DFT results

| Crystal | Symmetry | Case | Theory | Remark | VBM depth below vacuum [eV] |
|---|---|---|---|---|---|
| O6PoPtSr | P312, #149 | (11-20) face, 10.8 Å film | HISS | - | 7.31 |
| ScOCl | Pmmn | sheet, 2 layers | HSE06+D3 | - | 9.31 |
| Ag3F7Mn | - | film, in (010) orientation,, about 11 Å thick (on the ordered crystal's own axes), with Na for the outermost Ag | PBEsol | - | 5.49 |
| BaO3Ti | C2/c, #15 | (001) face, 5.9 Å film | r2SCAN | - | 5.69 |
| F6NaRb2Rh | Fm-3m, #225 | (110) face, 6.0 Å film | r2SCAN+D3(BJ) | - | 5.32 |
| Ge2Si3Sn | I-4m2, #119 | (100) face, 4.0 Å film, hydrogen-capped | r2SCAN | - | 4.75 |
| Sr4GaBi | C2/c | (001) surface, 12.3 Å film | PBEsol | - | 2.60 |
| ordered Mg0.5Zn0.5Te | Pnma, #62 | (001) face, 11.5 Å film | PBEsol | - | 4.86 |
| Al5AsP2Sb2 | R3m, #160 | (11-20) face, 8.2 Å film | HSE06 | - | 5.51 |
| CuGaO4Sn2 | C2/m, #12 | (100) face, 16.9 Å film | r2SCAN+D3(BJ)-ATM | - | 4.55 |
| CoO6SeSr | P312, #149 | (11-20) face, 9.7 Å film | r2SCAN | - | 6.76 |
| F6FeY | - | iron-site cobalt (Co_Fe) in a sheet, 25% Co | PBEsol | - | 7.55 |
| RbCaCl3 | P4/mbm | (100) surface, 3.7 Å film | HSE06 | - | 7.48 |
| Ga3Al2PSb4 | R3m | (11-20) surface, 6.4 Å film | r2SCAN | - | 5.11 |
| K2MgGeSe4 | I-42m | (100) surface, 11.9 Å film | TM | - | 5.82 |
| Pd2GeO6 | - | neutral O vacancy (next to 3 Pd) in a sheet, 27-atom cell | PBEsol | doubtful | 7.71 |
| ordered InSe0.75S0.25 | - | 2D form | PBEsol | doubtful | 6.04 |
| OS2Sb2 | Cmc21, #36 | (100) face, 3.9 Å film | HSE06 | doubtful: the cells may differ in a second way, such as a distortion that only some of them made, so their differences needn't come from the stated change | 5.99 |
| Ga2SiS | I-42d | (110) surface, 11.7 Å film | PBEsol+D3(BJ) | - | 5.14 |
| Ba2HIO | C2/m, #12 | (100) face, 12.2 Å film | r2SCAN+D3(BJ)-ATM | - | 4.76 |
| SrInAlTe4 | P4/nbm | (100) surface, 4.1 Å film | HSE06 | - | 5.94 |
| ordered Sn0.5Ge0.25Si0.25 | I-42d, #122 | (110) face, 8.6 Å film, hydrogen-capped | PBEsol | - | 4.51 |
| BaO | - | (10-10) film, about 8 Å thick | r2SCAN | - | 2.89 |
| In3Al2P3As2 | Imm2 | (100) surface, 4.1 Å film | r2SCAN | - | 5.41 |
| ordered Rb0.5Na2.5As | Immm, #71 | (010) face, 13.4 Å film | r2SCAN | - | 2.63 |
| Cl6LiTiTl2 | - | film, in (10-10) orientation,, about 12 Å thick (on the ordered crystal's own axes), with F for the outermost Cl | r2SCAN | - | 4.52 |
| I4LiSc | C2/m, #12 | 2D form, 1 layer | sX-LDA | - | 6.80 |
| P | - | 2D form | PBEsol+D3(BJ) | - | 5.05 |
| ScCuO2 | - | (11-20) film, about 10 Å thick, with Al for the outermost Sc | HSE06 | - | 5.99 |
| InScSe3Zn | Cmcm, #63 | (110) face, 11.2 Å film | optPBE-vdW | - | 5.42 |
| KCuCl2 | R-3m | (10-10) surface, 9.8 Å film | HSE06 | - | 5.35 |
| Cd3Zn2S2Te3 | R3m | (11-20) surface, 4.3 Å film | HSE06 | - | 6.16 |